DFT results

HSE06 hybrid DFT gives interstitial H near the interface of Al2O3 on In-terminated InP(001) (1.7 Å into the InP from interface 2, the lower cation-terminated (001) face of InP against Al2O3, bonded to 1 P at charge +1, bonded to 1 P at charge -1) (remark: one site in one model; this method missed its lab check) an isotropic In-115 hyperfine coupling constant of the atom with the largest spin density, charge state 0 of 6912.2 MHz.
HSE06 hybrid DFT predicts that interstitial H near the interface of HfO2 on In-terminated InAs(001) (2.1 Å into the InAs from interface 1, the upper cation-terminated (001) face of InAs against HfO2, bonded to 1 As at charge +1, bonded to 1 In at charge -1) (remark: one site in one model; this method missed its lab check) has an isotropic In-115 hyperfine coupling constant of the atom with the largest spin density, charge state 0 of 4021.4 MHz.
HSE06 hybrid DFT gives In on P's site near the interface of pseudomorphic In0.5Ga0.5As on InP(001) (8.1 Å into the InP from interface 1, at a site bonded to 4 In) (remark: one site in one model; this method missed its lab check) an isotropic In-115 hyperfine coupling constant of the atom with the largest spin density, charge state -1 of -95.0 MHz.